Computed values

ωB97X-D3(BJ) gives gaseous GeCl3(hfac)⁻ (doublet, anion of: trichloro(hexafluoroacetylacetonato)germane) an E$_{ZPE}$ of 1.916 eV. r2SCAN on HSE06 geometries predicts that substitutional niobium on the zirconium site in monoclinic ZrO$_{2}$ (P2$_{1}$/c, #14) (charge -1, spin 1, about C1 symmetry, nucleus: Nb with 7 O at 2.11 to 2.28 Å, part of the defect and with the most spin) (remark: transition-metal guests' couplings missed their lab check; much of the isotropic part may be the PAW potential's error; the PAW potential put a test molecule's isotropic part far off; the orbital term is left out, and may be large; in a test radical the isotropic part was over 25% off the all-electron value) has a ⁹³Nb Fermi contact hyperfine coupling a$_{iso}$ of -240 MHz. rev-vdW-DF2 gives the reaction Si2H6* → 2 SiH3* on Ru/Si-terminated CsCl-type RuSi(110) precovered with 2.1 tmm per nm² (0.97 nm² cell, tmm: trimethylenemethane) (remark: not checked against measurements; an adsorbate has partly split; it may split as it lands) an energy change of the surface reaction, each species adsorbed on its own of -0.41 eV. PBEsol ΔSCF on r2SCAN geometries gives a complex of substitutional lanthanum on the hafnium site and substitutional fluorine on the oxygen site in zircon-type HfSiO$_{4}$ (charge 0, atom: Hf with 7 O at 2.06 to 2.34 Å and 1 F at 2.43 Å, 2.4 Å from the defect) (remark: such values missed their lab check, which had only other elements; the frozen core may make Hf's shifts 10 to 20% too large) a Hf 4f binding energy shift with respect to the pristine bulk of 0.31 eV. r2SCAN on HSE06 geometries gives a complex of a hydrogen interstitial defect and substitutional scandium on the aluminum site in w-AlN (charge 0, spin 1/2, about Cs symmetry, nucleus: N with 3 Al at 1.86 to 1.87 Å and 1 Sc at 2.05 Å, 2.44 Å from the atom with the most spin, mean of 2 alike) (remark: this charge is never the stable one) a ¹⁴N NQCC of -0.89 MHz and a site spin magnetisation (Voronoi-cell integration) of 0.039 electrons. r2SCAN-D4/SMD//B3LYP-D4 predicts that the H$_{3}$O⁺-promoted hydrolysis of the Si–N bond of the Si3N4 model cluster SiF$_{3}$-N(SiH$_{3}$)$_{2}$ in water (6 extra explicit H2O, [etchant] = 1 M, associative pathway) (remark: this method missed its lab check; probably too high, as the hydronium must stay beside the bond) has a ΔG$_{TS4}$ relative to the sum of the isolated reactants (Si-N scission, T = 25 °C) of 15.2 kJ mol⁻¹ and a relative Gibbs energy of the post-reaction complex (25 °C, separated reactants as zero) of -11.3 kJ mol⁻¹. r²SCAN gives an extra Hf atom in amorphous Ti38B25N37 (relaxed from the largest voids, mean over sites) (remark: a learned potential made the glass) a Bader charge of Hf at the saddle point of the lowest-barrier hop of 2.00 e, an atoms-in-molecules (AIM) volume of Hf at the saddle of the easiest diffusion jump of 12.7 Å^3, an atomic magnetic moment of Hf at the saddle of the minimum-barrier hop of 0 μ_B and a Hf nearest-neighbor distance in the transition state of the easiest hop of 2.09 Å. rev-vdW-DF2 gives substitutional Cu at the Ti site 5.1 Å below the Si/Ti-terminated Ti$_{5}$Si$_{3}$(0001) surface a signed vertical distance of Cu above the clean slab's top atoms of -5.12 Å, a shift of Cu from its lattice site of 0.01 Å, a shortest Cu–Si distance of 2.56 Å, a shortest Cu–Ti distance of 3.11 Å, a Bader charge on Cu of -0.23 e and a maximum host-atom displacement of 0.09 Å. LAK on r2SCAN geometries gives a Ga atom (bonded to 4 O at 1.79 to 1.89 Å) in Ga-Zn-O in the amorphous phase (Ga:Zn at. ratio 1:2) (undefected host, quenched structure no. 6) (remark: such values missed their lab check; a learned potential made the glass; the sign means little, as η is near 1) a ⁷¹Ga quadrupolar coupling constant C_Q of -18.3 MHz. rev-vdW-DF2 gives a 4-layer GaS stack with AbbA BccB AbbA BaaB stacking (stacking listed bottom to top, anions in uppercase) (remark: not checked against measurements) a lattice constant set equal to that of the freestanding monolayer of 3.600 Å, a ΔV (top vacuum − bottom vacuum) of 1.0 mV and a P_2D (out of plane, positive upward) of 0.009 pC/m. LDA gives wurtzite AlN with 8.33% Mg and 8.33% Si on the cation sublattice (uniform switching path through layered-hexagonal, (0001) film, ε$_{biax}$ = -3%, one quasirandom Al$_{40}$Mg$_{4}$Si$_{4}$N$_{48}$ cell) (remark: the same calculation in r2SCAN+rVV10 missed its lab check; real films switch at far lower fields) an ideal coercive field from the steepest point of the switching energy profile, forward of 51.0 MV/cm and an E$_{c}$ (intrinsic, max. path slope, backward) of 49.8 MV/cm. ωB97X-D3(BJ) predicts that gaseous PtCl2(cod)⁻ (doublet, anion of: dichloro(1,5-cyclooctadiene)platinum) has a distance between the central Pt atom and a coordinating Cl atom of 2.426 Å, a shortest Pt–C bond length (central atom to ligand) of 2.112 Å, a max. central atom-ligand distance d(Pt-C) of 2.191 Å, an angle subtended at Pt by two Cl atoms of 94 ° and a Cl-Pt-cod angle of 133 degrees. r2SCAN+rVV10 with HSE06 band edges predicts that interstitial Au in trigonal Te (P3121) (with the pure elements as reservoirs) (remark: an unsure finite-size correction; a lower state may be missing; not checked against measurements) has a formation energy with the Fermi level at midgap of 1.05 eV and a preferred defect charge q with the electron chemical potential at mid-gap of 1 e. RPBE//rev-vdW-DF2 predicts that the step Ti(CH$_{3}$)Cl$_{3}$* + H* → Ti(CH$_{3}$)Cl$_{2}$* + HCl* on Al$_{3}$Ti(110) with Al termination (remark: DFT didn't follow the whole path) has an E$_{TS}$ − E$_{IS}$, with the reactants adsorbed separately as the initial state of 1.62 eV. PBEsol predicts that CdSe (P6$_{3}$mc, #186) (wurtzite-type, sheared along [2$\bar{1}$$\bar{1}$0] on (0001) with the remaining stresses relaxed to zero) has a true stress in shear at 1.4% strain of 0.18 GPa, a true stress in shear at 3.5% strain of 0.45 GPa, a true stress in shear at 7% strain of 0.88 GPa, a true stress in shear at 10.5% strain of 1.28 GPa, a true stress in shear at 14% strain of 1.64 GPa and a true stress in shear at 17.5% strain of 1.93 GPa. PBE0-D3(BJ)//ωB97X-D3(BJ) predicts that the gas-phase ligand exchange GeCl2(CH3)2 + Al(CH3)3 → GeCl(CH3)3 + Al(CH3)2Cl (remark: not checked against measurements) has a reaction enthalpy ΔH$_{r}$ (298 K) of -82.2 kJ mol⁻¹.